DFT results

| crystal | space group | method | result |
|---|---|---|---|
| BaZnSe2O8 | R-3 | r2SCAN meta-GGA | EFG Vzz (Ba) 6.30 ×10²¹ V/m²; Ba-site field-gradient asymmetry parameter 0.00; Ba quadrupolar coupling constant CQ (absolute value) 36.0 MHz; position of the highest-frequency peak in the barium NQR spectrum 18.0 MHz; EFG Vzz (Zn) -0.64 ×10²¹ V/m²; Zn-site field-gradient asymmetry parameter 0.00 |
| Zr2In | C2/m | r2SCAN meta-GGA | EFG Vzz (In) 8.08 ×10²¹ V/m²; In-site field-gradient asymmetry parameter 0.80; In quadrupolar coupling constant CQ (absolute value) 151 MHz; position of the highest-frequency peak in the indium NQR spectrum 23.8 MHz |